With r²SCAN molecular dynamics, we obtain for the recoil ejection of TiF from the surface of initially clean TiN(100) with 5.6 F atoms added per nm² (individual trajectory after a 8.993 eV surface-normal kick toward the vacuum on TiF as a whole, linked to the slab by 5 Ti–N bonds, its Ti located 1.79 Å below the uppermost atom, 0.71 nm² cell at 0 K) a magnetisation integrated within the TiF group's atomic spheres at t = 10.15 fs of 0.00 μB, a magnetisation integrated within the TiF group's atomic spheres at t = 21.66 fs of 0.72 μB, a magnetisation integrated within the TiF group's atomic spheres at t = 34.67 fs of 1.22 μB, a magnetisation integrated within the TiF group's atomic spheres at t = 50.7 fs of 1.57 μB, a magnetisation integrated within the TiF group's atomic spheres at t = 70.35 fs of 1.78 μB and a magnetisation integrated within the TiF group's atomic spheres at t = 95.61 fs of 1.85 μB.